Simulation summary

Crystal  Case  Functional  Remark  Result
amorphous Al2O3 with 7.2 OH per nm²  full inhibitor layer of benzenethiol (bound by PhSH + OH* → C6H5S* + H2O), 1.11 nm² cell, 2.7 molecules per nm²  ωB97M-V//r²SCAN+rVV10  r2SCAN+rVV10 missed its lab check on layers' densities and losses; one patch of a glass that a learned potential made; the full layer is unfavourable at 200 °C and 100 Pa; the slab has a lower form  layer-averaged reaction energy per molecule -0.08 eV; re-adsorption reaction energy of the least strongly bound molecule 0.17 eV
surface reaction IrCl3(ads) + SiCl3(ads) → IrCl2(ads) + SiCl4(ads) on Si-terminated IrSi(011) (lattice parameters b < a < c)  -  harmonic transition-state theory on rev-vdW-DF2  this method missed its lab check on barriers; the barrier may be far too high, as the path may not begin at the reactant's lowest pose; the path may not begin at the reactant's pose; further bonds break past the saddle  log₁₀(k_−1/s⁻¹), reverse step, per site with θ = 1 for each reacting adsorbate, T = 300 °C 4.9
low-density a-InGaZnO4 (ρ = 5.53 g/cm³)  Ga atom (bonded to 4 O; 2.79 Å from the defect) at interstitial H (charge -1; as H on metal; nearest metals Zn at 1.8 Å, In at 1.9 Å, Zn at 2.5 Å, Ga at 2.8 Å and In at 3.1 Å)  LAK on r²SCAN geometries  such values missed their lab check; a learned potential made the glass; usually not the lowest form at this charge  NQCC C_Q for Ga-71 -14.4 MHz
bare TiN(100)  reaction [CH3O]* + Ru(dmbd)(CO)3 → [CH3O]Ru(dmbd)(CO)2* + CO (Ru(dmbd)(CO)3 = tricarbonyl(2,3-dimethylbutadiene)ruthenium) at a full inhibitor layer of trimethoxy(propyl)silane (bound by Si(nPr)(OMe)3 → SiC5H13O2* + CH3O*; 1.7 per nm²), 1.78 nm² cell, gas at 10 Pa  transition-state theory on r²SCAN+rVV10  not checked against measurements; its electronic state is in doubt; with estimated vibrations  log10 of the net rate per site in s⁻¹ at 150 °C, for this reaction in the absence of competing ones -24.7; log10 of the net rate per site in s⁻¹ at 250 °C, for this reaction in the absence of competing ones -20.5; log10 of the net rate per site in s⁻¹ at 350 °C, for this reaction in the absence of competing ones -17.6
substitutional C on the Rh site 0.5 Å below the Si-terminated (011) surface of MnP-type RhSi  shortest axis b, longest axis c, carbon relaxes out of the lattice site  rev-vdW-DF2  this method missed its lab check on pure metals  formation energy of substitutional C at the Rh site with respect to CH4(g) − 2 H2(g) and Rh(s) 4.63 eV
GaAs:Se (F-43m, [Se] = 1.4×10²¹ cm⁻³, 6.25% of the As sublattice)  neutral dopants in a periodic supercell, undoped r2SCAN lattice parameters, without SOC  HSE06 on r²SCAN geometries  this method missed its lab check  calculated ΔEg on doping (host-like band edges) -0.062 eV
amorphous gallium-zinc oxide (5:1 Ga:Zn)  Ga atom (with a share of the trapped electrons; neighbours O at 1.94, 2.00 and 2.02 Å; nearest metal Zn at 2.40 Å; 3.71 Å from the defect) at interstitial H (charge -1; as a hydroxyl; nearest metals Ga at 2.4 Å, Ga at 2.6 Å, Ga at 2.6 Å, Ga at 2.8 Å and Zn at 2.8 Å)  DFT (r2SCAN)  not checked against measurements; a learned potential made the glass; it may ionize in a larger cell; metals trap two of the electrons, and in HSE06 such forms are almost never as stable as charge +1; includes a lasting rearrangement of the glass; without the cell's charged background, about 0.2 eV higher per unit of positive charge; with the core hole its sign may differ  initial-state ΔBE(Ga 1s) vs. the Ga mean in the defect-free film -0.39 eV; ΔEB(Ga 1s, initial state) with respect to the same site in the defect-free cell -0.54 eV
amorphous indium-zinc oxide (1:2 In:Zn)  O atom (bonded to 1 In and 3 Zn; 3.33 Å from the defect) at an O vacancy holding two H (charge +2; as one H on metal and a hydroxyl; the missing O was bonded to 2 In and 2 Zn; nearest metals Zn at 1.9 Å, In at 2.0 Å, In at 2.3 Å, Zn at 3.0 Å and Zn at 3.5 Å)  DFT (r2SCAN)  such values missed their lab check; a learned potential made the glass  electric quadrupole coupling constant C_Q of the O-17 nucleus 1.81 MHz; EFG asymmetry parameter η 0.09
aqueous reaction Si(OH)2NH(SiH2NH)2 (ring cluster model of silicon nitride) + H3O⁺ with acid hydrolysis of the Si–N bond at Si(OH)2-NH  with 3 extra explicit water molecules and 1 M etchant, via an associative route  ωB97M-V/SMD//B3LYP-D4  this method missed its lab check; in ωB97M-V/SMD it lies below a neighboring minimum, so is no barrier from that side  Gibbs free energy change from the isolated reactants to the second transition state (involving 2 H transfers) at 25 °C 37.1 kJ mol⁻¹; Gibbs energy ΔG of the Si–N bond-breaking transition state TS3 at 25 °C referenced to infinitely separated reactants 44.8 kJ mol⁻¹
gas-phase abstraction from HfI4 by SiH3 to form HfI3 and SiH3I  -  ωB97X-D3(BJ)  -  Hirshfeld partial charge on the Hf atom of the first product 0.37 e; length of the newly formed Si–I bond in the second product 2.42 angstrom; BO_Mayer(Si–I) of the new bond in product 2 1.14; Hirshfeld (stockholder) charge on the second product's Si atom 0.28 e
SiO2(101) (α-cristobalite, single SiOH: 4.9 nm⁻²)  C atom (in C4H14N3Zr; bonded to 3 H and N; one of 4 alike) of the adsorbed product of the step O-Zr(NMe2)3* + NH3 → O-Zr(NH2)(NMe2)2* + HNMe2 (earlier: Zr(NMe2)4 binds at O-H and loses NMe2 as HNMe2), surface coverage 0.61 nm⁻²  r²SCAN+rVV10  the product may have lower forms  length of the shortest carbon–hydrogen bond 1.09 angstrom; largest bond length d(C–H) 1.10 angstrom; length of the C–N bond 1.45 angstrom; height along the surface normal, measured from the adsorbate-free slab's topmost heavy atom 2.3 angstrom
HfO2 (Pca2₁) doped with Si at 6.25% of the cation sublattice  uniform cation-plane-crossing switching path through Pbcm (oxygen crosses), (111) film, ε_biax = 0%, one quasirandom Hf30Si2O64 cell  DFT (r2SCAN)  not checked against measurements  ΔEsw (switching barrier) 204.4 meV per formula unit; energy of the switched state referenced to the as-built state, dopants staying on the same sites 0.1 meV per formula unit; switched charge density along c divided by two (Ps) 83.2 μC/cm2
aqueous deprotonation step [SeO2(OH)]⁻ → [SeO3]²⁻ + H⁺  -  DLPNO-CCSD(T)/CBS//B3LYP-D4 plus ωB97M-V/SMD solvation with no outer waters and a literature proton hydration energy  the same calculation in ωB97M-V/SMD missed its lab check; the method's mean absolute error on like measurements is 4.4 log units  pK_a at 25 °C 16.8
H2 adsorbed on hydroxylated monoclinic HfO2(-111), with 2.3 terminal OH, 2.3 bridging OH and 2.3 H2O per nm²  not dissociated, surface concentration 0.76E14 cm-2  rev-vdW-DF2//r²SCAN+rVV10  not checked against measurements  ΔE_ads (negative means binding) -0.10 eV
WO + OH⁺ product channel in the gas-phase dissociation of WO(OH)⁺  -  ωB97M-V//ωB97X-D3(BJ)  not checked against measurements; a ground state's spin is unsure  D(0 K) 9.66 eV
CCC adsorbed on Mo(111)  -  rev-vdW-DF2  some starts fell apart, so it may be short-lived  net Bader charge of the adsorbate -1.91 e; Δφ on adsorption at 1.2 nm² per adsorbate 0.19 eV; highest harmonic vibrational frequency of the adsorbate 1401 cm⁻¹